DFT results

r²SCAN predicts that the (133) surface of CuMg2 in Fddd has a WF of 3.82 eV. HSE gives In4CdAs4Se in Pmn21 a calculated band gap of 0.45 eV. r²SCAN gives the (011) surface of Au3Ca2 in Immm a surface energy of 0.77 J/m^2. r2SCAN+rVV10 predicts that the (001) surface of Bi2Se3 in C2/m has an ionization potential of 5.93 eV. HSE gives Al2Te3 in R-3c a calculated band gap of 0.71 eV. Experiment gives Al2Te3 (phase not stated) a band gap of 2.4 eV. r²SCAN gives Zn4CuPt3 in I4/mmm a formation energy of -0.51 eV per atom. r²SCAN predicts that the (20-21) surface of Al3Ag2Pr in P6/mmm has a WF of 3.95 eV. HSE gives VGdO4 in I41/amd a formation energy of -3.11 eV per atom. r2SCAN+rVV10 gives ilmenite CdSnO3 in R-3 a density of 7.20 g/cc, an E_compound − E_competing phases of 7 meV per atom and a cohesive energy of 4.38 eV per atom. In the lab, CdSnO3 (perovskite type, Pnma) shows a density of 7.615 g/cm³ (X-ray cell volume). r2SCAN+rVV10 gives PbAg7Ba8Te8F8 in I-4m2 a formation energy of -2.15 eV per atom. r²SCAN predicts that InRu5Hf4 in R-3m has an elastic shear modulus of 102 GPa and a tensile modulus of 262 GPa. r²SCAN predicts that Ga2NiLu in Cmcm has a density of 9.55 g/cc, an E_compound − E_competing phases of -43 meV per atom, a cohesive energy of 4.35 eV per atom and a DOS at E_F of 0.33 per eV per atom. r2SCAN+U predicts that SnCu24Ba7O32 in Fmm2 has a formation energy of -1.28 eV per atom. r²SCAN predicts that Ba4CoO6 in R-3c has a formation energy of -2.35 eV per atom. r2SCAN+rVV10 gives TaThN3 in Pnma a magnetization M of 0.00 μB/atom. r²SCAN predicts that the (10-10) surface of Bi2NiHf6 in P-62m (no spin) has a WF of 4.04 eV.